Computed values

Formula, Case, Theory, Lattice strain perpendicular to the (112̄0) planes [%]
moissanite-6H (silicon carbide), biaxially strained by +2.4% in the (112̄0) plane, PBEsol, -0.709